First-principles data

Ag1 O6 Os1 Ta1 (P312) was studied in rMS-RPBEl, where its density of states within about 0.2 eV of the Fermi level equals 0.289 states/eV per atom, its spin polarisation near the Fermi level equals 76.16 % and its largest spin moment on one atom equals 1.438 μB.
Cd5 Hg1 O6 (C2/m) was studied in TASK (remark: doubtful: so small a gap may close between the k-points), where its median energy of the optical transitions equals 6.138 eV.